Calculations on an isolated pair of neutral Se and Sb atoms (lowest electronic state found, head-on collision, by centre-of-mass energy) with scalar-relativistic Hartree-Fock (remark: not checked against measurements) yield a distance of closest approach (at 1000 eV) of 0.670 Å and a distance of closest approach (at 3000 eV) of 0.4726 Å.